Simulation summary

According to TASK, an O vacancy near the interface between amorphous Al2O3 and bixbyite In2O3(001), Al2O3 on top (0.0 Å into the bixbyite In2O3 from interface 1, at a site bonded to 1 Al + 2 In) (remark: one site in one model; shallow levels aren't counted) has a thermodynamically stable charge state q at EF = Ev of bixbyite In2O3 of 2 e and a thermodynamically stable charge state q at EF = Ec of bixbyite In2O3 of 0.00 e.